Sc5Sb4Se (space group Immm)
functional: DFT (r2SCAN)
C11: 126 GPa
C12: 26.2 GPa
C13: 62.7 GPa
C22: 169 GPa
C23: 25.3 GPa
C33: 131 GPa

Ba-Mg-In compound BaMg4In2 (space group #136)
functional: DFT (r2SCAN)
remark: elastically unstable
C11: -4.9 GPa
C12: 82.1 GPa
C13: 24.9 GPa
C33: 72.1 GPa
C44: 21.8 GPa
C66: 17.2 GPa